PBE run on ordered In₀.₅Ga₀.₅P₀.₂₅As₀.₇₅ (space group No. 160) finished: a = 4.181 Å, unit-cell edge length c = 41.05 Å, volumetric mass density = 5.008 g/cc, average nearest-neighbor distance = 2.500 Å